Computed values

We ran vdW-DF2 on MgIn3 (#69) and found that its average volume per atom is 29.6 Å³ per atom.